Formula  Space group  Case  Functional  Remark  EA [eV]  measured
orthorhombic tantalum oxide (Ta₂O₅)  Cmmm, no. 65  (010)-oriented surface, 13.1 Å film  r2SCAN  -  4.49  Ta2O5 (phase not stated): electron affinity 3.2 eV
Pb5S3Se2  R-3m  (11-20) surface, 8.5 Å film  PBEsol  -  3.50  -
4H-SnSe₂  -  2D form, 3 layers  r2SCAN+D3(BJ)  doubtful  5.41  SnSe2 (P-3m1): electron affinity 5.18 eV (n-type)
rhombohedral SrLi₄CTe(112̄0) surface  R3m, no. 160  6.4 Å film  PBE  doubtful: the cells may differ in a second way, such as a distortion that only some of them made, so their differences needn't come from the stated change  2.76  -
Al2AsSb  P3m1  (11-20) surface, 4.2 Å film  PBE+D3  -  3.81  -
SnBiSbS₄  -  2D form  PBE0@PBE  doubtful  4.71  -
SnScSbTe₄  -  2D form  optB88-vdW  -  3.84  -
trigonal HgZnSeTe(112̄0) surface  P3m1, no. 156  8.6 Å film  r2SCAN  -  4.27  -